r²SCAN ΔSCF on r²SCAN+rVV10 geometries gives an N atom (in a molecule with no bond to the surface; bonded to 2 C and Si; accepting an H bond from O) of intact adsorbed SiH3(NEt2) on α-cristobalite SiO2(101) with 4.9 single silanols per nm² (coverage 0.61 per nm²) (remark: not checked against measurements) a core-level N 1s binding-energy shift (relative to N bonded to 2 C and Si in gaseous SiH3(NEt2)) of 0.44 eV, an initial-state part of the N 1s shift (relative to N bonded to 2 C and Si in gaseous SiH3(NEt2)) of 1.21 eV and a final-state (screening) part of the N 1s shift (relative to N bonded to 2 C and Si in gaseous SiH3(NEt2)) of -0.77 eV.

HSE06 ΔSCF on r²SCAN+rVV10 geometries gives an N atom (in C10H29N5Ta; bonded to 2 C and Ta, and to Si of the surface; N-C 1.48 to 1.49 Å, N-Ta 2.58 Å, N-surface Si 1.80 Å) of reacted Ta(NMe2)5 (split into C8H23N4Ta (on N and Si), H (on N) and C2H6N (on Si)) on clean (0001) surface of β-Si₃N₄ (coverage 0.67 × 10¹⁴ cm⁻²) (remark: not checked against measurements; the surface is metastable, as it has a lower form; other products may be lower) a shift of the N 1s binding energy relative to N bonded to 2 C and Ta in gaseous Ta(NMe2)5, mean over 5 alike atoms of 2.01 eV.

HSE06 ΔSCF on r²SCAN+rVV10 geometries gives an N atom (in C4H12HfN2; bonded to 2 C and Hf, and to Ga of the surface) of the adsorbed product of the step O-H* + O-Hf(NMe2)3* → (O)2Hf(NMe2)2* + HNMe2 (earlier: Hf(NMe2)4 binds at O-H and loses NMe2 as HNMe2) on OH-terminated amorphous InGaZnO₄ (6.9 OH nm⁻²) (coverage 0.86 × 10¹⁴ cm⁻²) (remark: not checked against measurements; one small patch, and a learned potential made the glass; the surface is metastable, as it has a lower form; the product may have lower forms) a N 1s binding energy shift relative to N bonded to 2 C and one Hf in gas-phase TDMAH of 0.27 eV.

PBEsol ΔSCF on r²SCAN geometries predicts that B on Ga's site next to Sc on Ga's site in wurtzite GaN (P63mc) (charge 0, atom: N with 1 B at 1.61 Å, 2 Ga at 1.98 Å and 1 Sc at 2.10 Å, 1.6 Å from the defect) (remark: such values missed their lab check) has a N 1s core-level shift relative to the perfect crystal of -0.25 eV.

PBEsol ΔSCF on r²SCAN+rVV10 geometries predicts that an N atom (bonded to H, and to 3 Ru of the surface) of intact adsorbed NH on Ru(0001) with a quarter monolayer of atomic oxygen adsorbed at hcp hollows in a (2×2) arrangement (coverage 0.99 × 10¹⁴ cm⁻²) (remark: not checked against measurements) has a N 1s BE shift from N with 3 bonded H neighbors in NH₃ vapor (WF of the adsorbate-free surface added) of -2.51 eV.

PBEsol ΔSCF on r²SCAN geometries gives N on C's site next to Si on C's site in 4H-SiC (P63mc) (4H polytype, charge +1, on the C site with 4 Si at 1.89 Å and the C site with 4 Si at 1.88 to 1.90 Å, atom: N with 4 Si at 1.88 to 1.92 Å, part of the defect) (remark: such values missed their lab check) a N 1s core-level shift with respect to N_C in the +1 charge state of -0.06 eV.

r²SCAN ΔSCF on r²SCAN+rVV10 geometries predicts that an N atom (in C10H31N5Ta; bonded to 2 C and Ta; one of 4 alike) of reacted Ta(NMe2)5 (turned into C10H31N5Ta (with H from the slab, on Hf and O)) on hydroxylated (1̄11) surface of monoclinic HfO₂ with 2.3 terminal and 2.3 bridging OH groups per nm² (coverage 0.76 × 10¹⁴ cm⁻²) (remark: not checked against measurements; other products may be lower) has a shift of the N 1s binding energy relative to N bonded to 2 C and Ta in gaseous Ta(NMe2)5, mean over 5 alike atoms of -0.58 eV, a ΔE_IS(N 1s) relative to N bonded to 2 C and Ta in gaseous Ta(NMe2)5, averaged over 5 such atoms of 0.40 eV and a screening contribution to the N 1s binding-energy shift relative to N bonded to 2 C and Ta in pentakis(dimethylamido)tantalum vapour, averaged over 5 such atoms of -0.98 eV.

HSE06 ΔSCF on r²SCAN+rVV10 geometries gives an N atom (bonded to 2 C and Ta, and to Zr of the surface; one of 2 alike) of intact adsorbed Ta(NMe2)5 on pristine monoclinic ZrO₂(1̄11) (coverage 0.75 × 10¹⁴ cm⁻²) (remark: not checked against measurements; partly dissociated, with a bond stretched by over 18%) a shift of the N 1s binding energy relative to N bonded to 2 C and Ta in gaseous Ta(NMe2)5, mean over 5 alike atoms of -0.22 eV.

PBEsol ΔSCF on r²SCAN geometries predicts that Mg on Al's site next to N on O's site in α-Al2O3 (R-3c) (charge +2, atom: N with 2 O at 1.49 to 1.50 Å, 2 Al at 2.09 to 2.20 Å and 1 Mg at 2.13 Å, part of the defect) (remark: such values missed their lab check) has a N 1s core-level shift with respect to N_O in the -1 charge state of 7.86 eV.

PBEsol ΔSCF on r²SCAN+rVV10 geometries predicts that an N atom (in C6H18N3Ti; bonded to 2 C and Ti) of the adsorbed product of the step Ti(NMe2)4 → Ti(NMe2)3* + NMe2* on clean AlN(101̄0) surface (coverage 1.08 × 10¹⁴ cm⁻²) (remark: not checked against measurements; the product may have lower forms) has a shift in nitrogen 1s binding energy from that of nitrogen bonded to 2 C and Ti in gaseous tetrakis(dimethylamino)titanium of 0.14 eV.

r²SCAN ΔSCF on r²SCAN+rVV10 geometries gives an N atom (bonded to 2 H and C, and to Cu of the surface) of intact adsorbed aniline on bare Cu(100) (coverage 0.99 per nm²) (remark: not checked against measurements) a core-level N 1s binding-energy shift (relative to N bonded to 2 H and C in gaseous aniline, after adding the adsorbate-free surface's work function) of -0.11 eV, an initial-state part of the N 1s shift (relative to N bonded to 2 H and C in gaseous aniline, after adding the adsorbate-free surface's work function) of 2.53 eV and a final-state (screening) part of the N 1s shift (relative to N bonded to 2 H and C in gaseous aniline, after adding the adsorbate-free surface's work function) of -2.64 eV.

HSE06 ΔSCF predicts that an N atom (bonded to 1 H at 1.02 Å and 2 Si at 1.69 to 1.72 Å; 2.8 Å from the defect's centre; 2.8 Å into the amorphous Si3N4 from the interface at the metal face (0001) of Al0.25Ga0.75N) at an N dangling bond (backed by two Si and one Ga) (charge -1; 1.1 Å into the amorphous Si3N4 from the interface at the metal face (0001) of Al0.25Ga0.75N) in a stack of Al₀.₂₅Ga₀.₇₅N capped with Si₃N₄ on its polar surfaces (remark: atoms' shifts narrowly missed their lab check; one small model of the interface; includes this model's interface dipole) has a N 1s binding energy minus its average over interior sites of the Al₀.₂₅Ga₀.₇₅N without the defect of -0.35 eV.